Simulation summary

FeSbSe (space group P21/c, monoclinic), (100) surface, non-spin-polarized; r²SCAN+rVV10; γ_surf 1.32 J m⁻²
Y4Zr3O12 (space group P-1); DD-r²SCANH with spin-orbit coupling; calculated electronic band gap 6.83 eV
Cs3VTe4 (space group P213, cubic); r²SCAN+rVV10; calculated electronic band gap 1.19 eV
MgZnSi2P4 (space group P2221, orthorhombic); r²SCAN+rVV10; magnetization M 0.00 Bohr magnetons per atom
Cs2NaPt3IrTe6 (space group R-3m, rhombohedral), temperature: 300, bands: hse06, carriers: holes, doping: 19; AMSET without the carriers' screening of phonons (r²SCAN's bands fitted to HSE06's, with spin-orbit coupling); μ_h (AMSET, 300 K) 33 cm2/V·s; AMSET hole mobility along the second-best axis at 300 K 39 cm2/V·s; relative contribution of polar optical phonons to hole scattering in the pure crystal at 300 K 91 %; 1/τ_POP (holes, pure crystal, 300 K) 64.2 per ps; hole mobility at p = 10¹⁹ cm⁻³ and 300 K (AMSET) 24 cm2/V·s; electrical conductivity σ computed with AMSET for 10¹⁹ cm⁻³ hole doping at 300 K 39 S/cm
CdSiP2 (space group Pna21, orthorhombic), bands: hse06, direction: fastest, kelvin: 600, field: 100, length: 50; ensemble Monte Carlo (on r²SCAN's valleys corrected by HSE06) (remark: with couplings borrowed from higher states); peak drift velocity v_p of electrons at 600 K 0.41 10⁷ cm/s; field strength at which the electron drift velocity rises to 90% of its maximum (T = 600 K) 140 kV/cm; drop in electron drift velocity from its peak to its value at twice the peak field at 600 K 2 %; electron v_d at 100 kV/cm, 600 K 0.33 10⁷ cm/s; electron ⟨E⟩ at 100 kV/cm, 600 K 0.140 eV; average electron velocity over the first 50 nm at 100 kV/cm and 600 K 0.32 10⁷ cm/s
VCr2SiB5 (space group Pmm2), no spin; r²SCAN; V/N 8.7 Å³/atom
zinc-blende GeSi (space group F-43m, cubic), (211) surface; r²SCAN (remark: may be polar); γ_surf 1.40 J m⁻²
Ni3CuAl5 (space group R3m, rhombohedral); r²SCAN; modulus of rigidity 69 GPa; E-modulus 180 GPa
BeSnP2 (space group I-42d, tetragonal); r²SCAN; V/N 19.9 Å³/atom
Ta3SbS6 (space group P-62m, hexagonal); r²SCAN; volumetric mass density 6.96 g/cc; E_hull (compound itself excluded from the hull) 58 meV atom⁻¹; cohesive energy E_c 5.40 eV/atom; density of states at the Fermi level 0.09 per eV per atom
Sc3BN (space group P3m1); r²SCAN; V/N 15.6 Å³/atom
Sc6S5 (space group C2/m, monoclinic); r²SCAN; magnetization M 0.00 Bohr magnetons per atom
Be4SeS3 (space group P-43m), temperature: 300; HSE; lattice thermal conductivity along the c axis at 300 K (BTE, HSE06) 78.06 W/m-K
Na2TlBi3 (space group P-3m1, trigonal); HSE06, intrinsic part, bands filled at 300 K; HSE06 SHC 304 ħ/e S/cm; collinear spin Hall conductivity from HSE06 with spins parallel to the spin current 71 ħ/e S/cm
Hf3Se4 (space group P63/m, hexagonal); r²SCAN; volumetric mass density 8.30 g/cc; E_hull (compound itself excluded from the hull) 43 meV atom⁻¹; cohesive energy E_c 5.55 eV/atom; density of states at the Fermi level 0.20 per eV per atom
Ta3B8 (space group P6/mmm, hexagonal), spin-orbit: if heavy; the bands' velocities (r²SCAN, with PBEsol's spin-orbit correction); plasma frequency ω_p (r²SCAN, with any spin-orbit correction) 4.54 eV
PbSe2 (space group I4/mcm); r²SCAN+rVV10; incompressibility 54 GPa
Bi2OF4 (space group P-1), (010) surface; r²SCAN+rVV10; ionization potential (IP) 7.45 eV
TaMnCo2 (space group Fm-3m, cubic); r²SCAN; volumetric mass density 11.16 g/cc; E_hull (compound itself excluded from the hull) -88 meV atom⁻¹; cohesive energy E_c 5.45 eV/atom; density of states at the Fermi level 0.49 per eV per atom
HfNbC (space group Pmn21, orthorhombic); r²SCAN; modulus of rigidity 109 GPa; E-modulus 278 GPa
Sc4Tc3In (space group Pmma); r²SCAN; V/N 18.4 Å³/atom
Be2PN3 (space group Cmc21, orthorhombic), temperature: 300; Boltzmann equation in r²SCAN; lattice thermal conductivity (κ_xx + κ_yy + κ_zz)/3 at 300 K in r2SCAN 113.1 W/m-K; lattice contribution to the thermal conductivity along the least conducting axis at 300 K, calculated by solving the BTE with the r²SCAN functional 94.04 W/m-K; ratio of largest to smallest principal lattice thermal conductivity at 300 K from the phonon Boltzmann equation at the r²SCAN level 1.43; average frequency-normalised phonon linewidth at 300 K (Boltzmann transport, r2SCAN) 0.20 %; proportion of κ_L due to wave-like phonon tunnelling at 300 K (Boltzmann equation, r2SCAN) 0.19 %
K2Sn2O3 (space group R32, rhombohedral), wavelength: 580, thickness: 600, diameter: 10, bias: 0.5, gap: HSE06, bands: semilocal; a photodiode's simulation (drift-diffusion, with HSE06's gap and AMSET on r²SCAN's bands); photodiode quantum efficiency (QE) at 580 nm 97 %
TiCoBe2 (space group I4/mmm, tetragonal); r²SCAN; largest site-resolved magnetic moment 1.07 μ_B; μ_0M_s 0.00 T; Fermi-level spin polarization magnitude 0.00 %; E(lowest non-FM order) − E(FM) -37 meV per magnetic atom
FeAl2V3O12 (space group C2/m, monoclinic); r²SCAN+U; largest site-resolved magnetic moment 3.92 μ_B; μ_0M_s 0.00 T; E(lowest non-FM order) − E(FM) -8 meV per magnetic atom
BiGeO4 (space group I41/a, tetragonal), (112) surface; r²SCAN+rVV10; ionization potential (IP) 6.43 eV
CoRhGa6 (space group Cmmm, orthorhombic); r²SCAN; modulus of rigidity 64 GPa; E-modulus 160 GPa
alpha-B; HSE; calculated electronic band gap 2.05 eV; vs measured: B (phase not stated): band gap 1.55 eV (298 K)
ScZr2C3 (space group C2/m, monoclinic); r²SCAN; r2SCAN resistivity of a square wire of width 8 nm at 300 K, including any spin-orbit correction 91.3 μΩ cm; Drude relaxation time at 300 K (r2SCAN, with any spin-orbit correction) 9.6 fs; r2SCAN Ziman electron-phonon resistivity at 77 K, SOC-corrected where applicable 6.96 μΩ cm; plasma frequency ω_p (r²SCAN, with any spin-orbit correction) 2.50 eV; temperature coefficient of the phonon-limited resistivity at 300 K 0.445 % per K; resistivity anisotropy ρ_max/ρ_min (r2SCAN, with any spin-orbit correction) 2.30
HfPd2Au3 (space group C2/m, monoclinic), (100) surface; r²SCAN; workfunction 4.80 eV
DyTa3S6 (space group P6322, hexagonal); HSE (remark: 4f levels left out); calculated smallest valence-to-conduction band separation at the same k-point 1.47 eV